At the EAM (force field) level, TaW5 [Cmmm] shows a B0 of 288 GPa.

According to rVV10, Ga2TeS4 [C2/m] has a B0 of 22 GPa.

At the rVV10 level, MgTaVO2F8 [Cm] shows a B0 of 26 GPa.

At the rVV10 level, MnV3Se8 [P-3m1] shows a B0 of 41 GPa.

According to MACE-MPA-0+D3(BJ) (machine-learned potential), CsBaGaCl6 [P312] has a B0 of 13 GPa.

According to PET-OMAD-S (machine-learned potential), Ca2WO5 [C2] has a B0 of 87 GPa.

According to PBEsol, AgCuCdSiSe4 [I-4] has a B0 of 64 GPa.

According to PBEsol, Zn3S2Te [R3m] has a B0 of 65 GPa.

According to SevenNet-l3i5 (machine-learned potential), Ti6AgIn [Pm-3] has a B0 of 108 GPa.

According to PBEsol, MgTi2W [P4/mmm] has a B0 of 99 GPa.

At the PBEsol level, V6SnSb [Pm-3] shows a B0 of 184 GPa.

At the HSE06 level, Zr4CdGa [I422] shows a B0 of 104 GPa.

According to r2SCAN, wurtzite aluminum nitride has a B0 of 212 GPa. Experiment gives it a bulk modulus of 205 GPa.

At the HSE06 level, YTi2Ge2 [I4/mmm] shows a B0 of 107 GPa.

According to PET-MAD-S 1.6 (machine-learned potential), TiVWSi6 [Fmm2] has a B0 of 168 GPa.

According to r2SCAN, LuWO4 [Cmmm] has a B0 of 207 GPa.